At the PBEsol (partly with r2SCAN force constants) + T-matrix and Boltzmann transport level, a Ga_C center in 4H-SiC (4H, C(h) site, charge state +1, 2 unpaired electrons, free-carrier scattering neglected, defect concentration 1×10²⁰ cm⁻³) (remark: the same calculation in r2SCAN missed its lab check on dopants that give free carriers; the defect's scattering is probably a little low; leaves out scattering by the defect's spin or reorientation; from a small supercell, whose images affect the defect strongly; sensitive to a small gap between the defect's levels) shows a lattice thermal conductivity at 300 K (perpendicular to c) of 128 W/(m K) and a lattice thermal conductivity at 300 K (along c) of 117 W/(m K).